Calculated properties

Compound; Case; Theory; Remark; Result
Ir_2 cluster supported on a MoSe2 monolayer; lowest form found, unreacted with the surface; HSE06+D3(BJ)//r²SCAN+rVV10; "the same calculation in r2SCAN+rVV10 missed its lab check; rests on an intact structure that is metastable against reacting with the surface; the flat form isn't level"; "Eb = [n E_adatom/slab − E_cluster/slab − (n − 1) E_slab]/n 0.32 eV; ΔE for detaching one adatom to infinite separation on the surface 0.64 eV; mean adsorption energy per atom relative to free atoms (positive = exothermic) 3.17 eV"
gas-phase reaction Zn(iPr)2 + HF → Zn(iPr)F + C3H8; -; PBE0-D3(BJ); not checked against measurements; "molar enthalpy of reaction, Δ_rH_m, at 298 K -120.7 kJ mol⁻¹; ΔrS(298 K, 1 bar) 14 J/(mol K)"
bare W(110); "reaction [CH2O]* + Mo(PhEt)2 → [CH2O]Mo(PhEt)* + PhEt (Mo(PhEt)2 = bis(ethylbenzene)molybdenum) at a full inhibitor layer of trimethoxy(propyl)silane (bound by Si(nPr)(OMe)3 → SiC5H13O2* + CH2O* + ½ H2; 2.0 per nm²), 1.48 nm² cell, gas at 10 Pa"; transition-state theory on optB88-vdW//r²SCAN+rVV10; "not checked against measurements; from a constrained structure, not a true saddle; the true top may be higher; with estimated vibrations"; "log10 of the net rate per site in s⁻¹ at 150 °C, ignoring competing reactions -14.3; log10 of the net rate per site in s⁻¹ at 250 °C, ignoring competing reactions -12.2; log10 of the net rate per site in s⁻¹ at 350 °C, ignoring competing reactions -10.7"
interstitial O at the 31° (-5 -3 4)/(-3 2 1) asymmetric grain boundary in θ-CuAl2; site ranked 1 of 88 from the most stable by a learned potential, 0.91 solute atoms per nm²; r2SCAN meta-GGA; -; "closest O-Al approach 1.79 Å; atomic volume of the O solute (Voronoi) 12.4 Å3"
three-step thermal ALD of RhAl on the Al/Rh-terminated (110) surface of RhAl with Rh(acac)3, Al(CH3)3 and H2 pulsed in that order; doses: 10 Pa for 2 s then 100 Pa for 10 s then 100 Pa for 10 s, with 5 s purges, acac: acetylacetonate; a mean-field microkinetic model on optB88-vdW//rev-vdW-DF2 (worse than guessing on published processes); "this model missed its lab check; the model has no sink for the precursor's carbon, so any that stays limits growth; the cycles deposit an excess of the co-reactant's metal, with solid Al2O3 favoured"; "net GPC (Al, 300 °C) 3.3 atoms/nm²; net GPC (Rh, 300 °C) 0.00 atoms/nm²; net GPC (Al, 400 °C) 9.2 atoms/nm²; net GPC (Rh, 400 °C) 0.094 atoms/nm²"
a-InGaZnO4 (cooling rate 3 K/ps); "Ga atom (neighbours O at 1.84, 1.87 and 1.89 Å; H at 1.52 Å; nearest metal Zn at 2.97 Å; 1.52 Å from the defect) at an O vacancy holding one H (charge -1; as H on metal; the missing O was bonded to 1 In, 1 Ga and 2 Zn; nearest metals Ga at 1.2 Å, Ga at 1.7 Å, Ga at 2.8 Å, Zn at 3.0 Å and In at 3.3 Å)"; HSE06 on r²SCAN geometries; "such values missed their lab check; a learned potential made the glass; it may ionize in a larger cell; metals trap two of the electrons, and in HSE06 such forms are almost never as stable as charge +1"; "⁷¹Ga quadrupole coupling constant (C_Q) -29.0 MHz; ηQ 0.84"
nisbite (nickel diantimonide); r2SCAN structure, axes c < a < b; r²SCAN+SOC; -; "ρ₀λ product along a (constant mean free path approximation) 16.1 ×10⁻¹⁶ Ω m²; product of bulk resistivity and electron mean free path for current along b, with constant mean free path 17.5 ×10⁻¹⁶ Ω m²; ρλ along the c axis at constant λ 13.5 ×10⁻¹⁶ Ω m²; ρλ product (constant mean free path, from the direction-averaged conductivity) 15.5 ×10⁻¹⁶ Ω m²"
wurtzite beryllium monoxide; Be-site C, charge +2, no free-carrier scattering, 1e20 defects/cm³, averaged over directions; PBEsol (partly with r²SCAN force constants) + T-matrix and Boltzmann transport; the same calculation in r2SCAN missed its lab check on dopants that give free carriers; κ_lat at room temperature with the defects modeled as pure mass disorder 362 W/(m·K)